Calculated properties

Q: What does DFT-PBEsol give for In2BAlN4 [I-4, No. 82] (+2% equibiaxial strain in (001), other strain components zero)?
A: The E_strained − E_unstrained is 11.24 meV/atom and the average in-plane normal stress (+ tensile, − compressive) is 8.031 GPa.

Q: What does SevenNet-0 (machine-learned potential) give for LiNiP2O7 [C2, No. 5] (+1.6% (100) biaxial strain)?
A: The E_strained − E_unstrained is 2.069 meV/atom and the average in-plane normal stress (+ tensile, − compressive) is 1.878 GPa.